Phosphorus at the sulfur position in Rb6HgS4 [P63mc] was studied in r²SCAN+rVV10, against HSE06's band edges, where its deepest defect level measured from the nearest band edge equals 1.02 eV, its donor energy level below the bottom of the conduction band equals 1.53 eV and its EA − EV of the dopant equals 1.65 eV.
A phosphorus interstitial defect in Sr7W4O19 [C2/m] was studied in r²SCAN, against HSE06's band edges, where its deepest defect level measured from the nearest band edge equals 1.94 eV.
A hydrogen interstitial defect in cotunnite-type BaBrCl was studied in r²SCAN+rVV10, against HSE06's band edges, where its deepest defect level measured from the nearest band edge equals 2.51 eV, its donor energy level below the bottom of the conduction band equals 2.51 eV, its acceptor level above the VBM equals 3.47 eV and its formation energy of interstitial H⁺ with the Fermi level at the valence band maximum equals -0.83 eV.
Within a hydrogen-like model (on r²SCAN+rVV10's band mass), interstitial H in Sr3PdAs2 [Pnma] (remark: a hydrogen-like estimate) is found to have a deepest defect level measured from the nearest band edge of 0.02 eV and an acceptor level above the VBM of 0.02 eV.
Within r²SCAN+rVV10, against HSE06's band edges, arsenic at the selenium position in Ag2In2Se3S [C2] is found to have a deepest defect level measured from the nearest band edge of 0.45 eV and an EA − EV of the dopant of 0.72 eV.
Interstitial Mg in Bi12SnO20 [I23] was studied in r²SCAN, against HSE06's band edges, where its deepest defect level measured from the nearest band edge equals 0.41 eV.
A cadmium interstitial defect in Sr3W2O9 [C2/c] was studied in r²SCAN, against HSE06's band edges, where its deepest defect level measured from the nearest band edge equals 0.55 eV.
An iron interstitial defect in InGeSe3 [P-31m] was studied in r²SCAN+rVV10, against HSE06's band edges, where its deepest defect level measured from the nearest band edge equals 0.27 eV.
Within r²SCAN+rVV10, against HSE06's band edges, a hydrogen interstitial defect in Cu2HgSiTe3S [Cm] is found to have a deepest defect level measured from the nearest band edge of 0.30 eV, a donor energy level below the bottom of the conduction band of 0.30 eV, an acceptor level above the VBM of 0.49 eV and a formation energy of interstitial H⁺ with the Fermi level at the valence band maximum of 1.14 eV.
Nickel at the copper position in CuGaTeSe [I212121] was studied in r²SCAN+rVV10, against HSE06's band edges, where its deepest defect level measured from the nearest band edge equals 0.38 eV, its donor energy level below the bottom of the conduction band equals 0.84 eV, its acceptor level above the VBM equals 1.06 eV, its classical capture barrier height in the configuration coordinate diagram equals 1.44 eV and its acceptor-related emission peak energy equals 0.75 eV.
A copper interstitial defect in In3Ga5O12 [Ia-3d] was studied in r²SCAN, against HSE06's band edges, where its deepest defect level measured from the nearest band edge equals 1.43 eV.
A magnesium interstitial defect in triclinic WO3 was studied in a hydrogen-like model (on r²SCAN's band mass) (remark: a hydrogen-like estimate), where its deepest defect level measured from the nearest band edge equals 0.04 eV.